Computed values

Within r2SCAN, SnHg₂Be₃Se₆ (C2, no. 5) is found to have a mean Be-site bond distance (CN = 6) of 2.678 Å. Mg₂SnBeSe₄ (C2/m, no. 12) was studied in r2SCAN, where its mean Be-site bond distance (CN = 6) equals 2.637 Å. Pb₃Sn₂BeTe₆ (C2/m, no. 12) was studied in r2SCAN, where its mean Be-site bond distance (CN = 6) equals 2.904 Å.